First-principles data

| crystal | symmetry | system | theory | remark | result |
|---|---|---|---|---|---|
| Ti₅Sn₃ | #193 | Ti-site Rh (8-fold site), 1/20 substitution | SCAN+rVV10 | - | density of electronic states g(E) within roughly 0.4 eV on either side of the Fermi level 0.885 states/eV per atom |
| Sr₃Ti₂AlO₉ | #164 | neutral Ti-site vacancy, supercell size: 45 atoms, reference: pure elements | WC | doubtful: it includes the strain energy of another functional's geometry | ΔE_f 16.11 eV |
| (001)-oriented YbVO₃ surface | #62 | slab thickness = 10.3 Å | HSE06 hybrid DFT | - | WF 3.46 eV |
| (010)-oriented InGaBP₃ surface | #8 | slab thickness = 5.5 Å | DFT-LDA | - | VBM depth below vacuum 5.41 eV |
| CsK₂InCl₆ | #146 | neutral K-on-Cs antisite, supercell size: 40 atoms, reference: pure elements | r2SCAN meta-GGA | - | ΔE_f 0.14 eV |
| ordered Si₀.₅Ge₀.₃Sn₀.₂ | #44 | neutral Sn-site vacancy (next to 2 Ge and 2 Si), supercell size: 30 atoms, reference: pure elements | DFT-LDA | doubtful: it includes the strain energy of another functional's geometry | ΔE_f 2.68 eV |
| SnGe₆STe₆ | #8 | neutral Te-site vacancy (site 5 of 6), supercell size: 42 atoms, reference: pure elements | HSE06 hybrid DFT | doubtful: it includes the strain energy of another functional's geometry | ΔE_f 1.68 eV |
| (10-10)-oriented AgCrTe₂ surface | #166 | slab thickness = 4.5 Å | DFT (PBEsol) | - | density of electronic states g(E) within roughly 0.2 eV on either side of the Fermi level 0.438 states/eV per atom; spin polarization near the Fermi level 85.85 %; largest on-site spin moment 3.868 Bohr magnetons |
| K₂HfH₆ | #189 | K-site Cs, 1/12 substitution | WC | doubtful: it includes the strain energy of another functional's geometry | ΔE_sub 0.47 eV |
| SrLa₂Cu₆ | - | slab model of the (10-10) surface, approximately 13 Å in thickness, {11-20}-oriented in the parent hexagonal frame, silver in place of the outermost copper | r2SCAN meta-GGA | - | WF 3.60 eV |
| MgTi4Rh5 | P4/mmm | (110) surface, 4.4 Å film | r2SCAN meta-GGA | - | density of electronic states g(E) within roughly 0.2 eV on either side of the Fermi level 0.682 states/eV per atom |
| TiNbWN3 | P-6 | neutral N vacancy, 36-atom cell | r²SCAN+SOC | - | density of electronic states g(E) within roughly 0.4 eV on either side of the Fermi level 0.190 states/eV per atom |